First-principles data

Calculations on the aqueous reaction HF + H14Si9 (SMILES [SiH2]1[SiH]2[SiH2][SiH]3[SiH2][SiH]1[SiH2][SiH]3[SiH2]2) → H15FSi9 (SMILES F[SiH]1[SiH2][SiH]2[SiH2][SiH]([SiH3])[SiH2][SiH]1[SiH2]2) (un-ionized molecules at 1 M in pure water, without explicit solvation) with LC-ωPBE-D3(BJ)/SMD//B3LYP-D4 (remark: checked against only a few measurements; the continuum hydrates HF too weakly) yield a Gibbs free energy of reaction at 25 °C of -55.7 kJ mol⁻¹. Calculations on an O atom (bonded to 2 In and 1 Ga; 3.87 Å from the defect) at an O vacancy holding two H (charge +2; as one H on metal and a hydroxyl; the missing O was bonded to 2 In, 1 Ga and 1 Zn; nearest metals Ga at 2.0 Å, In at 2.2 Å, Zn at 2.5 Å, In at 2.5 Å and Zn at 3.2 Å) in amorphous InGaZnO4 with DFT (r2SCAN) (remark: not checked against measurements; a learned potential made the glass; without the cell's charged background, about 0.2 eV higher per unit of positive charge; with the core hole its sign may differ) yield an initial-state O 1s core-level shift (CLS) from the mean O binding energy in the defect-free film of -0.05 eV and an initial-state ΔBE(O 1s) vs. the same atom without the defect of -0.02 eV. With transition-state theory on HSE06-D3(BJ)//r2SCAN+rVV10, we obtain for the etch step (*O)2SiF2 + HF(g) → (*O)SiF3 + *OH (HF breaking the Si-O back bond; once the site has reacted with 1 HF) on amorphous SiO2 with 4.1 OH per nm² (at a site where one Si atom starts bonded to F at 1.57, F at 1.58, O at 1.59, O at 1.61 Å, 1.45 nm² cell) (remark: r2SCAN+rVV10 missed its lab check on barriers; one patch of a glass that a learned potential made; one site of one small amorphous model; the surface is metastable, as it has a lower form) a log10 r (r in s⁻¹ per free site) from the gas phase at 1 Torr, 25 °C of -11.0, a log10 r (r in s⁻¹ per free site) from the gas phase at 1 Torr, 250 °C of -5.2, a log10 r (r in s⁻¹ per free site) from the gas phase at 1 Torr, 600 °C of -2.1, a log10 of the first-order rate constant in s⁻¹ for reaction of the adsorbed reactant at 25 °C of -10.4, a log10 of the first-order rate constant in s⁻¹ for reaction of the adsorbed reactant at 250 °C of -0.7 and a log10 of the first-order rate constant in s⁻¹ for reaction of the adsorbed reactant at 600 °C of 4.5. Calculations on the etch step CHF3(g) → CHF2 (on 3 Mo) + F (on 3 Mo) (CHF3 breaking its C-F bond) on pristine Mo(110) surface (surface unit cell of 1.12 nm²) with rev-vdW-DF2//r2SCAN+rVV10 (remark: not checked against measurements) yield an energy of adsorption before the reaction step (negative if bound) of -0.15 eV and a reaction energy relative to the separated reactants of -1.77 eV. With harmonic transition-state theory on optB88-vdW//rev-vdW-DF2, we obtain for the dissociation AlH* → Al* + H* on Al/Ir-terminated IrAl(110) (remark: the same calculation in rev-vdW-DF2 missed its lab check on barriers; an earlier saddle may be higher; only an estimate, as no saddle converged) a log10 k_f(200 °C) in s⁻¹ of 8.6, a log10 k_f(300 °C) in s⁻¹ of 9.4, a log10 k_f(400 °C) in s⁻¹ of 10.0 and a base-10 logarithm of the per-site reverse rate constant in s⁻¹ at 300 °C and unit coverages of 8.8. Calculations on the reaction In-O + H2O → In-OH + H-O of one molecule with one In-O bond in amorphous In2O3 (lowest found in a search over such bonds) with PBE0-D3(BJ) on r2SCAN+rVV10 geometries (remark: barely checked against measurements; a learned potential made the glass; probably about 0.2 eV too low, to judge by coupled cluster on molecules; the search is unsure in glasses with a metal; the molecule may have easier ways to react; the attacked bond doesn't fully break) yield a reaction barrier measured from the free molecule and the empty glass of 0.13 eV. Calculations on 2H-phase WSe2 (P63/mmc) with 6.25% substitution of P for Se (dopant density 2.0×10²¹ cm⁻³) (layered crystal in bulk form, neutral dopant superlattice, r2SCAN+rVV10 cell parameters of the undoped host, SOC excluded) with r2SCAN on r2SCAN+rVV10 geometries (remark: not checked against measurements) yield a distance of the Fermi level below the top of the valence band when as many holes are added to the undoped host's rigid bands of 0.456 eV and a D(E_F) for rigid bands of the pure host at matched hole density of 1.2e+22 per eV per cm³. With PBE0-D3(BJ)//ωB97X-D3(BJ), we obtain for the gas-phase dissociative electron attachment e⁻ + TiCl3(OiPr) → TiCl3 + OiPr⁻ (remark: not checked against measurements) a thermodynamic threshold energy at 0 K of 2.39 eV. With r2SCAN+rVV10 on rev-vdW-DF2 geometries, we obtain for an ordered monolayer of the alkyne C12H5F17 (R-C≡CH → RCC* + ½ H2, R = 1H,1H,2H,2H-perfluorodecyl) on clean tungsten (110) surface (coverage 2.83 molecules nm⁻², 1 per surface cell) (remark: not checked against measurements) a per-molecule reaction energy ΔE_r (from the uncoated surface and gaseous reactant, ΔE_r < 0 favorable) of -4.89 eV and a bare-surface work function Φ_0 of 5.03 eV. With hybrid DFT (HSE06), we obtain for a boron-for-zirconium substitution in HfZrO4 (Cmmm, #65) (remark: the host's gap may be too narrow; not checked against measurements) a transition level (+3/-1) above E_v of 1.09 eV and a transition level (+3/-1) below E_c of 4.23 eV. Calculations on an O atom (neighbours Ga at 1.88 Å (which has 3 O), Ga at 1.92 Å (5 O), Zn at 1.99 Å (4 O); 1.79 Å from the defect) at an O vacancy holding one H (charge -1; as H on metal; the missing O was bonded to 2 Ga and 2 Zn; nearest metals Ga at 1.3 Å, Zn at 1.8 Å, Zn at 2.1 Å, Zn at 3.2 Å and Zn at 3.4 Å) in amorphous GaZnO_x (Ga/Zn = 1/1) with r2SCAN ΔSCF (remark: not checked against measurements; a learned potential made the glass; metals trap two of the electrons, and in HSE06 such forms are almost never as stable as charge +1; without the cell's charged background, about 0.2 eV higher per unit of positive charge) yield an O 1s BE shift vs. mean O BE of the defect-free film of -1.19 eV. Calculations on the aqueous cleavage of the Hf-N bond of Hf(NH2)3-NHHf(NH2)3 (a cluster model of a nitrogen-rich nitride of Hf) by water (hydrolytic cleavage in neat water with 3 additional explicit waters) with LC-ωPBE-D3(BJ)/SMD//B3LYP-D4 (remark: this method missed its lab check; the metal has fewer neighbors than in many solids, so may react far more easily than its film; the metal may hold too few waters; ωB97M-V's barriers on metals are below measured ones; forms with a further bridge, which can be much lower, were left out) yield a ΔG‡ at 25 °C (maximum rise in G from the reactants or any prior minimum) of 57.3 kJ mol⁻¹ and a log10(k_Eyring/s⁻¹) per bond at 25 °C in pure water of 2.8.